First-principles data

Calculations on cubic SrTiO3 (Pm-3m) with La on 6.25% of the Sr sites (1.0×10²¹ cm⁻³) (periodic array of neutral dopants, at the undoped r2SCAN lattice, no spin-orbit coupling) with HSE06 on r²SCAN geometries (remark: not checked against measurements; forms that distort the whole host were lower) yield a Fermi level above the conduction band edge (undoped host with as many electrons in rigid bands) of 0.167 eV and a density of states at the Fermi level (undoped host with as many electrons in rigid bands) of 1.1e+22 per eV per cm³.